Calculated properties

Compound; Space group; Case; Method; Remark; Result
AlCu; P4/mmm, no. 123; -; WC; -; DOS near EF (about ±0.2 eV) 0.361 states/eV per atom
SnSi; Pmma, no. 51; -; GGA-PBEsol; -; DOS near EF (about ±0.2 eV) 0.151 states/eV per atom
LaRu2As2; I4/mmm; (100) surface, 6.3 Å film; GGA-PBEsol; -; DOS near EF (about ±0.2 eV) 0.765 states/eV per atom
CoNiB2; C2/m; (100) surface, 10.8 Å film; PW91; -; DOS near EF (about ±0.2 eV) 0.555 states/eV per atom
Co; -; (111)-oriented slab, roughly 8 Å in thickness, outermost Co sites occupied by Fe; AM05; -; "DOS near EF (about ±0.2 eV) 1.281 states/eV per atom; spin polarisation of the electronic states near the Fermi level -50.71 %; largest local spin magnetic moment μ_spin 2.397 Bohr magnetons"
Au3Cu; -; (111)-oriented slab, slab thickness of about 9 Å; optB86b-vdW; doubtful; DOS near EF (about ±0.2 eV) 0.238 states/eV per atom
ThCr2Si2-type BaFe2As2; -; (101) slab, 11.4 Å slab; r²SCAN; doubtful; DOS near EF (about ±0.2 eV) 0.960 states/eV per atom
MnFe2Co; P4mm; -; GGA-PBEsol; -; "DOS near EF (about ±0.2 eV) 0.770 states/eV per atom; average electron speed at the Fermi level 2.296 10⁵ m/s; spin polarisation of the electronic states near the Fermi level 48.96 %; largest local spin magnetic moment μ_spin 2.546 Bohr magnetons"
Al3Co; Pm-3m, no. 221; (111) slab, 4.3 Å slab; GGA-PBE; -; DOS near EF (about ±0.2 eV) 0.750 states/eV per atom
HfTi2; -; (100)-oriented slab, parent-cubic {111} orientation, with a thickness of about 7 Å; GGA-PBE; -; DOS near EF (about ±0.2 eV) 1.775 states/eV per atom
Zr2Si; I4/mcm, no. 140; (101) slab, 4.1 Å slab; RPBE; -; DOS near EF (about ±0.2 eV) 1.029 states/eV per atom
TaNbSi; P3m1, no. 156; -; GGA-PBE; -; "DOS near EF (about ±0.2 eV) 0.494 states/eV per atom; average electron speed at the Fermi level 5.042 10⁵ m/s; GH 37.59 GPa; modulus of elasticity (Hill average) 104.6 GPa; elastic modulus C11 204.3 GPa; elastic modulus C12 115.7 GPa"